Calculated properties

## ordered Ba$_{0.5}$Ca$_{0.5}$ZrO$_3$ [#38]
PBEsol results
minimum optical phonon frequency ω$_{min}$ at the Γ point (imaginary modes negative): -96.01 1/cm
average ε$_∞$: 4.681
mean long-wavelength refractive index: 2.164

## ordered Li$_2$ZnSi$_{0.5}$Ge$_{0.5}$O$_4$ [#6]
MACE-MPA-0 (machine-learned potential) results
minimum optical phonon frequency ω$_{min}$ at the Γ point (imaginary modes negative): 100.6 1/cm

## ordered Ge$_{0.75}$Si$_{0.25}$ [#156]
PET-MAD-S 1.6 (machine-learned potential) results
minimum optical phonon frequency ω$_{min}$ at the Γ point (imaginary modes negative): 72.46 1/cm

## CSi3 [R-3m]
PET-OMAD-S (machine-learned potential) results
minimum optical phonon frequency ω$_{min}$ at the Γ point (imaginary modes negative): -84.31 1/cm

## TiRu$_2$Al [#123], +3% axial strain along [001] at fixed cross-section
PBE results
minimum optical phonon frequency ω$_{min}$ at the Γ point (imaginary modes negative): 144.0 1/cm

## Pb$_2$SiC [#8]
MACE-MPA-0 (machine-learned potential) results
minimum optical phonon frequency ω$_{min}$ at the Γ point (imaginary modes negative): 29.09 1/cm

## AgCu$_2$In [#216]
PBEsol results
minimum optical phonon frequency ω$_{min}$ at the Γ point (imaginary modes negative): 115.6 1/cm

## WS$_2$, atomically thin sheet, uniaxial strain of +2% in the sheet plane, transverse to the shortest primitive vector
Stillinger-Weber (force field) results
minimum optical phonon frequency ω$_{min}$ at the Γ point (imaginary modes negative): 275.6 1/cm